The reaction O-H* + SiH3(NMe2) → O-SiH3* + HNMe2 (first ligand exchange) on low-cristobalite SiO2(101) carrying 4.9 single (Q³) SiOH groups per 100 Å² (1.63 nm² cell) was studied in HSE06-D3(BJ)//r²SCAN+rVV10 (remark: not checked against measurements), where its binding energy of the reactant to the surface (negative if bound) equals -0.76 eV, its ΔE_rxn (separated reactants → separated products) equals -0.66 eV, its ΔE from infinitely separated reactants to infinitely separated products for the best of the sites tested equals -0.70 eV, its energy change on going from infinitely separated reactants to surface-bound products, before any desorb equals -1.41 eV and its volatile by-product desorption energy equals 0.75 eV.
Within RPBE//r²SCAN+rVV10, the reaction NH2(g) + H* → NH3(g) (abstraction by a radical) at a surface Si atom at a step's edge on H-covered 4H-SiC(000-1) with bilayer steps (2.62 nm² cell) (remark: not checked against measurements) is found to have an E_ads of the unreacted molecule (negative = bound) of -0.01 eV, a ΔE_rxn from the separated reactants to the separated products of -1.08 eV, a reaction energy excluding product desorption (separated reactants to adsorbed products) of -1.08 eV and an energy of desorption of the gaseous product of 0.00 eV.
Within r²SCAN+rVV10, the reaction SiH4(g) → SiH3* + H* (dissociative adsorption) at two neighbouring rebonded atoms at a step's foot (bare Si and bare Si) on otherwise H-passivated Si(001)-2×1 surface with rebonded SB steps (4.73 nm² cell) (remark: not checked against measurements) is found to have an E_ads of the unreacted molecule (negative = bound) of -0.21 eV and a reaction energy relative to the separated reactants of -2.49 eV.
Within HSE06-D3(BJ)//r²SCAN+rVV10, the reaction SiH2Cl2(g) → SiHCl2* + H* (dissociative adsorption) at the two atoms of one dimer (bare Si and bare Si) on clean Si0.5Ge0.5(001)-2×1 (2.46 nm² cell) (remark: not checked against measurements; one random arrangement of the alloy) is found to have an E_ads of the unreacted molecule (negative = bound) of -0.53 eV and a reaction energy relative to the separated reactants of -2.45 eV.
The reaction SbH3(g) → SbH2* + H* (dissociative adsorption) at two bonded surface atoms (bare Ge and bare Ge) on otherwise H-covered Ge(110) (1.36 nm² cell) was studied in HSE06-D3(BJ)//r²SCAN+rVV10 with a CCSD(T) cluster correction (remark: not checked against measurements), where its E_ads of the unreacted molecule (negative = bound) equals -0.78 eV and its reaction energy relative to the separated reactants equals -2.26 eV.
Within rev-vdW-DF2//r²SCAN+rVV10, the ligand transfer F* + HCl → Cl* + HF, which hands Cl to a top Al atom (originally bonded to 2 O and 2 F) on amorphous Al2O3 with 7.2 F per nm² (1.11 nm² cell) (remark: not checked against measurements; one patch of a glass that a learned potential made; the surface is metastable, as it has a lower form) is found to have an adsorption energy E_ads prior to reaction, with negative values for exothermic adsorption of -0.53 eV, a ΔE_rxn (separated reactants → separated products) of 0.24 eV, an E(adsorbed products) − E(separated reactants) of -0.14 eV and a ΔE_des of the gaseous product of 0.39 eV.
The reaction O-H* + TaCl5 → O-TaCl4* + HCl (first ligand exchange) on OH-covered a-Ta2O5 with 4.7 OH nm⁻² (1.27 nm² cell) was studied in HSE06-D3(BJ)//r²SCAN+rVV10 (remark: not checked against measurements; one patch of a glass that a learned potential made; other bonds change too), where its E_ads of the unreacted molecule (negative = bound) equals -2.77 eV, its ΔE_rxn from the separated reactants to the separated products equals -1.75 eV, its reaction energy excluding product desorption (separated reactants to adsorbed products) equals -2.27 eV and its energy of desorption of the gaseous product equals 0.52 eV.
Within r²SCAN+rVV10, the etch step (*N)2SiF2 + CH3F(g) → (*N)SiF3 + *N(CH3) (CH3F breaking the Si-N back bond; once the site has reacted with 1 HF) on amorphous Si3N4 with 4.3 F and 4.3 NH per nm² (at the Si that starts bonded to F at 1.58, F at 1.58, N at 1.72 and N at 1.74 Å, whose 1.72 Å bond breaks, 1.16 nm² cell) (remark: not checked against measurements; one patch of a glass that a learned potential made; one site of one small amorphous model; the surface is metastable, as it has a lower form) is found to have an adsorption energy ΔE_ads of the unreacted species (more negative = more strongly bound) of -0.39 eV and a ΔE_rxn (separated reactants → product, best site found) of -1.33 eV.
Within rev-vdW-DF2//r²SCAN+rVV10, the ligand transfer O* + TiF4 → O-TiF3* + F*, which hands F to a top Hf atom (originally bonded to 5 O) on clean amorphous HfO2 surface (1.19 nm² cell) (remark: not checked against measurements; a ligand has nearly transferred in the adsorbed state; one patch of a glass that a learned potential made) is found to have an adsorption energy E_ads prior to reaction, with negative values for exothermic adsorption of -2.72 eV.